Simulation summary

Formula & Symmetry & Functional & Result \\
\hline
monoclinic LaSiP$_3$ & P2$_1$/c & DFT-r2SCAN & electronic permittivity 11.2; ionic permittivity 6.60; refractive index 3.35; birefringence 0.095; reflectance below the gap 0.292; electronic polarisability 20.4 Å³ per formula unit \\
orthorhombic BaHgSnS$_4$ & Ama2 & r²SCAN and r²SCAN+rVV10 & electronic permittivity 5.37; refractive index 2.32; birefringence 0.324; reflectance below the gap 0.158; electronic polarisability 27.6 Å³ per formula unit; highest polar longitudinal frequency 394 cm-1 \\